Calculated properties

orthorhombic Ga3AlP3Sb (space group Amm2) | LDA | theoretical smallest direct gap 0.357 eV
rhombohedral Ga4Al3As7 (space group R3m) | PBEsol | bulk modulus 71 GPa